## monoclinic CuGaW2O8 (space group P2, no. 3)
r2SCAN results
formation energy: -2.02 eV per atom

## monoclinic VTa2NbO8 (space group Pm, no. 6)
PBEsol results
formation energy: -2.65 eV per atom

## monoclinic GdGaAl2O6 (space group Cm, no. 8)
MACE-MPA-0 (machine-learned potential) results
formation energy: -2.88 eV per atom

## monoclinic Ti2SiGe (space group C2/m, no. 12)
PET-MAD-S 1.6 (machine-learned potential) results
formation energy: -0.51 eV per atom

## trigonal KAgF2 (space group P-3m1, no. 164)
PBEsol results
formation energy: -1.70 eV per atom

## Cu2InGaO4 (space group P-3m1)
LDA results
formation energy: -1.36 eV per atom

## tetragonal LaYGa2O6 (space group P4/mmm, no. 123)
RPBE results
formation energy: -2.32 eV per atom

## orthorhombic Ga4TeSeS2 (space group Amm2, no. 38)
AM05 results
remark: doubtful: it includes the strain energy of another functional's geometry
formation energy: -0.34 eV per atom

## hexagonal Zr3Si3N8 (space group P-6, no. 174)
vdW-DF2 results
remark: doubtful: it includes the strain energy of another functional's geometry
formation energy: -1.28 eV per atom

## monoclinic Hf3ZrTa2N6 (space group C2, no. 5)
PET-OMAD-S (machine-learned potential) results
formation energy: -1.72 eV per atom

## tetragonal NaInRe2O8 (space group I-4, no. 82)
r2SCAN results
formation energy: -1.77 eV per atom

## rhombohedral InGa2AlS6 (space group R3, no. 146)
revPBE+D3(BJ) results
formation energy: -0.87 eV per atom

## SiSn (space group Imm2)
PET-MAD-S 1.6 (machine-learned potential) results
formation energy: 0.16 eV per atom

## cubic CrAu7 (space group Fm-3m, no. 225)
optB88-vdW results
remark: doubtful: it includes the strain energy of another functional's geometry
formation energy: 0.07 eV per atom

## monoclinic Cd3Bi2S2Cl8 (space group C2/m, no. 12)
PBE+D3(BJ) results
formation energy: -0.97 eV per atom

## SbAl3P3As (space group Pmm2)
r2SCAN results
remark: doubtful: it includes the strain energy of another functional's geometry
formation energy: -0.31 eV per atom

## Pr3Ni6Ga2 (space group Im-3m)
PBE results
formation energy: -0.43 eV per atom

## monoclinic HgZnTe2 (space group P2, no. 3)
MACE-MPA-0 (machine-learned potential) results
formation energy: -0.21 eV per atom

## CsGeI3 (space group R3m)
r2SCAN results
formation energy: -1.08 eV per atom

## orthorhombic PbGe9 (space group Imm2, no. 44)
AM05 results
remark: doubtful: it includes the strain energy of another functional's geometry
formation energy: 0.09 eV per atom

## cubic titanium monoselenide (space group Pm-3m, no. 221)
PW91 results
formation energy: -0.86 eV per atom
expt.: TiSe (phase not stated): formation enthalpy = -222 kJ/mol, or -1.15 eV/atom (298.15 K, provisional value, uncertainty 42 kJ/mol, phase homogeneity range uncertain, calorimetry)

## rhombohedral Pd2Ni5 (space group R-3m, no. 166), magnetic ordering: ferromagnetic
LDA results
remark: doubtful: it includes the strain energy of another functional's geometry
formation energy: 0.10 eV per atom

## tetragonal Na2Al2SiAs (space group P4mm, no. 99)
revPBE results
remark: doubtful: it includes the strain energy of another functional's geometry
formation energy: -0.22 eV per atom

## tetragonal CdSn2ZnO4 (space group P4/nmm, no. 129)
PBE+D3(BJ) results
formation energy: -1.11 eV per atom